DFT results

O out-diffusion at the Cu(111) surface, the most weakly bound atom of an adsorbed layer of 5.9 O atoms/nm² (3 per cell), with the others left on the surface, from its most stable site 2.15 to 4.3 Å deep to that up to 2.15 Å deep
functional: rev-vdW-DF2
remark: not checked against measurements; metastable, as a structure with another adatom moved lies lower; a lower minimum on the inner side makes the barrier from there higher; the saddle leads to a state with another adatom moved
overall energy barrier without zero-point correction: 0.46 eV
ZPE-corrected barrier minus uncorrected barrier: 0.01 eV